Simulation summary

wurtzite gallium(III) nitride, aluminum interstitial defect, charge state +3 | r2SCAN meta-GGA | distance from Al to each of its 4th through 6th closest Ga neighbors 2.56 Å | bond-stretching force constant k between Al and its 4th through 6th closest Ga atoms 6.2 eV/Å²
ZrO$_2$:(Ba,W) in the polar Pca2₁ phase, on 6.25% and 6.25% of cation sites respectively, zero stress, single Zr$_{28}$Ba$_2$W$_2$O$_{64}$ SQS, single domain, axis 1 ∥ long axis, axis 3 ∥ P (fluorite reference) | r2SCAN+rVV10 (remark: not checked against measurements; functionals disagree widely) | d33,f (clamped film, along c) -12.66 pm/V